First-principles data

At the r2SCAN+rVV10 level, Cs2AgSbCl6 double perovskite shows an E_f of -1.59 eV/atom. According to r2SCAN+rVV10, YMn4Ga2Ge2 in I4/mmm has an E_f of -0.42 eV/atom. At the DFT (r2SCAN) level, Eu2HF3 in P2_1/m shows a calculated Eg^dir of 1.11 eV. According to DFT (r2SCAN), BaCuGe2O6 in Ama2 has a net magnetization of 0.00 μB per atom. According to DFT (r2SCAN), Ta5Ni2Ge3 in P2_1/m has a cell volume per atom of 15.4 Å³ per atom. According to DFT (r2SCAN), chalcopyrite MgSiN2 in I-42d has a cell volume per atom of 10.6 Å³ per atom. According to DFT (r2SCAN), KHSeO3 in P-1 has a mass per unit volume of 3.25 g/cc, an energy relative to the most stable decomposition products of -2 meV per atom and an E_coh per atom of 3.66 eV/atom. At the DFT (r2SCAN) level, Rb2CuP3S9 in P1 shows a net magnetization of 0.00 μB per atom. According to the learned potential PET-MAD, at its own relaxed structure and not DFT's, Sc5Te3Br9 in P-1 has a mean atomic volume of the MLFF-optimized structure of 32.28 Å³ per atom, an E_f (MLIP energies, MLIP-relaxed geometries) of -1.777 eV/atom and a formation energy with respect to competing phases, with relaxations and energies from the same ML interatomic potential of 43 meV per atom. At the r2SCAN+D4 level, P4Se2S2 in C2/c shows an E_f of -0.09 eV/atom. According to DFT (r2SCAN), K2SiTe3 in Cmc2_1 has a mass per unit volume of 3.12 g/cc, an energy relative to the most stable decomposition products of 65 meV per atom and an E_coh per atom of 2.93 eV/atom. According to DFT (PBE), Cs2AgAs in Cmcm has a calculated Eg^dir of 0.97 eV.